First-principles data

In2Si2O7 [C2/m], -4.5% (010) biaxial strain
functional: DFT-LDA
computed minimum direct energy gap: 2.868 eV

PdSeBr [C2/m], cell parameters taken from PdSBr
functional: HSE
computed minimum direct energy gap: 1.907 eV

ordered BaHg2Si1.5Ge0.5O7 [Pm]
functional: DD-PBE0
computed minimum direct energy gap: 3.249 eV

BiInZn3Se6 [R3], cell parameters taken from Zn3TlInSe6
functional: GGA-PBEsol
computed minimum direct energy gap: 1.548 eV

NiBaCl6 [R-3m], at 4 GPa
functional: HSE
computed minimum direct energy gap: 0.807 eV
median optical transition energy E_med: 2.675 eV

Na3LaTe3 [R-3]
functional: HSE
computed minimum direct energy gap: 3.165 eV
median optical transition energy E_med: 5.352 eV

ordered GeSe0.5Te0.5 [Cm]
functional: rev-vdW-DF2
computed minimum direct energy gap: 0.813 eV

HfSi5N8 [I-4]
functional: HSE
computed minimum direct energy gap: 4.843 eV